DFT results

[Boltzmann equation in r2SCAN+rVV10] rock-salt CdS: mean relative spectral width of the phonon modes at 300 K from Boltzmann transport theory at the r²SCAN level = 9.76 %
[Boltzmann equation in r2SCAN] K2ZnH4 (space group No. 62): mean relative spectral width of the phonon modes at 300 K from Boltzmann transport theory at the r²SCAN level = 9.40 %
[Boltzmann equation in r2SCAN] PN2H (space group No. 19): mean relative spectral width of the phonon modes at 300 K from Boltzmann transport theory at the r²SCAN level = 37.97 %
[Boltzmann equation in r2SCAN] AgHg2BS4 (space group No. 82), temperature: 300: mean relative spectral width of the phonon modes at 300 K from Boltzmann transport theory at the r²SCAN level = 9.76 %
[Boltzmann equation in r2SCAN] Li8As2Te (space group No. 166), temperature: 300: mean relative spectral width of the phonon modes at 300 K from Boltzmann transport theory at the r²SCAN level = 8.05 %
[Boltzmann equation in r2SCAN+rVV10] CsAsTe2 (space group No. 14): mean relative spectral width of the phonon modes at 300 K from Boltzmann transport theory at the r²SCAN level = 10.66 %
[Boltzmann equation in r2SCAN] Ag2MgSnSe4 (space group No. 111): mean relative spectral width of the phonon modes at 300 K from Boltzmann transport theory at the r²SCAN level = 8.03 %
[Boltzmann equation in r2SCAN] Pt3Bi2S2 (space group No. 199): mean relative spectral width of the phonon modes at 300 K from Boltzmann transport theory at the r²SCAN level = 8.40 %